At the DFT (LDA) level, LiZrCu2Au2 in Imm2, No. 44 (remark: doubtful: it includes the strain energy of another functional's geometry) shows an excess enthalpy over a mechanical mixture of F-43m LiZrCu4 and F-43m LiZrAu4 of -76.94 meV per atom.